wurtzite GaN, point defect Ca_Ga, charge +1, spin 1, about Cs symmetry, nucleus: Ga with 4 N at 1.93 to 1.95 Å, 4.68 Å from the atom with the most spin, mean of 2 alike / HSE06 (remark: the isotropic part lacks core polarization) / smallest-magnitude principal value of the ⁶⁹Ga hyperfine tensor -1.52 MHz / middle principal value of A(⁶⁹Ga) by magnitude -5.99 MHz / ⁶⁹Ga A-tensor eigenvalue of largest magnitude -6.16 MHz